Simulation summary

With PBEsol ΔSCF on r2SCAN+rVV10 geometries, we obtain for an N atom (bonded to H and 2 Si) of gaseous hexamethyldisilazane (SiMe3(NHSiMe3)) (isolated molecule) a N 1s CEBE (vs. vacuum, calibrated to one measured line) of 403.19 eV and a N 1s binding energy shift relative to N bonded to 3 H in gas-phase NH3 of -2.33 eV. Calculations on the gas-phase dissociative electron attachment e⁻ + MnH(CO)4 → Mn(CO)4 + H⁻ with ωB97M-V//ωB97X-D3(BJ) (remark: not checked against measurements; a ground state's spin is unsure) yield an E_th (thermochemical, 0 K) of 2.13 eV. Calculations on hcp Sr (structure optimized with r2SCAN) with r2SCAN + spin-orbit coupling + Boltzmann transport with a constant relaxation time (remark: the same calculation in r2SCAN missed its lab check on Hall coefficients for a constant mean free path) yield a normal Hall coefficient at 295 K (low field along a, negative for n-type conduction) of 1.36 ×10⁻¹⁰ m³/C, an ordinary weak-field Hall coefficient at 295 K with the field along the c axis (negative for electron-like carriers) of 16.7 ×10⁻¹⁰ m³/C and a direction-averaged initial slope dρ_H/dB of the ordinary Hall resistivity at 295 K (negative if electron-like) of 6.49 ×10⁻¹⁰ m³/C. Calculations on HfO2 (polar orthorhombic Pca2₁) doped with Ca on 3.12% of the cation sublattice and charge-balanced by vacancies on 1.56% of O sites ((001)-oriented film at +2% epitaxial strain, biaxial, one Hf31CaO63 special quasirandom structure, uniform switching through the Pbcm phase, oxygen ions passing through the cation planes) with DFT-LDA (remark: not checked against measurements) yield a switching barrier E_b of 157.5 meV per formula unit, an energy difference between the reversed and initial states at fixed dopant positions of -0.1 meV per formula unit and a spontaneous polarisation along c, taken as half the switched charge of 67.0 μC/cm2. With r2SCAN meta-GGA, we obtain for planar-constrained hexagonal h-Al0.67Sc0.33N with 8.33% of the cations replaced by La (epitaxially strained to the (0001) plane of the wurtzite phase at +3% biaxial strain, single Al28Sc16La4N48 SQS) (remark: not checked against measurements) an a-axis lattice constant of 3.434 angstrom and a c-axis lattice constant of 4.554 angstrom. Calculations on SiH3F* → SiH3* + F* on Mo(321) with harmonic transition-state theory on RPBE//rev-vdW-DF2 (remark: it probably has a faster way to split; only an estimate, as no saddle converged) yield a decadic logarithm of the forward rate coefficient in s⁻¹ at 200 °C of 3.9, a decadic logarithm of the forward rate coefficient in s⁻¹ at 300 °C of 5.5, a decadic logarithm of the forward rate coefficient in s⁻¹ at 400 °C of 6.6, a log10 of the reverse reaction rate per site in s⁻¹ at unit coverages and 300 °C of -2.2 and a log₁₀ of the surface reaction probability per collision from the gas phase at 300 °C of 0.0. Calculations on SiH3CH2CHCH2 on the mixed cobalt/silicon-terminated CoSi (100) surface with detailed balance with unit sticking on rev-vdW-DF2 (remark: this method missed its lab check on binding energies; some starts fell apart, so it may be short-lived) yield a base-10 logarithm of the desorption rate constant in s⁻¹ at 200 °C of -4.5, a base-10 logarithm of the desorption rate constant in s⁻¹ at 300 °C of -0.5 and a base-10 logarithm of the desorption rate constant in s⁻¹ at 400 °C of 2.3. Calculations on a regular O atom near the interface of Al2O3 on cation-terminated In0.5Ga0.5As(001) (0.6 Å into the amorphous Al2O3 from interface 2, the lower cation-terminated (001) face of In0.5Ga0.5As against Al2O3, total charge +1, reaction: H in a bond of the channel → H on the interface's O) with r2SCAN meta-GGA (remark: one path at one site in one model; the bonds that change differ from those named; not checked against measurements) yield a forward activation energy of 0.60 eV, a reverse barrier of 1.16 eV and a ΔE_rxn of -0.56 eV.